Calculated properties

C on N's site in a stack of monoclinic HfO₂(010) between TiN(001) electrodes (interface 1, electrode-side interfacial plane, coordination 5 Ti, 9.4×10^13 cm^-2) was studied in DFT-HSE06 (remark: one site in one model; only its sign was checked against measurements), where its electron Schottky barrier shift (positive if the effective work function rises) equals 0.01 eV.